Calculated properties

Rb2Cu2ZrTe4 in C222 was studied in r2SCAN+rVV10, where its shear modulus G equals 16 GPa and its Young's modulus of elasticity equals 41 GPa.